formula; symmetry; case; theory; remark; result
CoSi2; Fm-3m; vacancy-assisted nickel migration, starting from Ni_Si + V_Si, lowest-energy pair with Ni moved to the Co site; PBEsol on r²SCAN geometries; "the same calculation in r2SCAN missed its lab check; an upper bound; a lower path may be missing"; Q at fixed vacancy concentration 1.37 eV
non-crystalline In–Ga–Zn oxide with [In]:[Ga]:[Zn] = 3:2:1; -; "O atom (bonded to 2 In and 1 Ga; 3.84 Å from the defect) at an O vacancy (charge +2; the missing O was bonded to 2 In and 1 Ga; nearest metals Ga at 2.3 Å, In at 2.5 Å, In at 2.6 Å, Zn at 2.9 Å and In at 3.1 Å)"; r²SCAN; "not checked against measurements; a learned potential made the glass; without the cell's charged background, about 0.2 eV higher per unit of positive charge; with the core hole its sign may differ"; "O 1s binding energy shift in the initial-state approximation, relative to the O mean in the pristine film 0.07 eV; O 1s binding energy shift in the initial-state approximation, relative to the same atom without the defect -0.01 eV"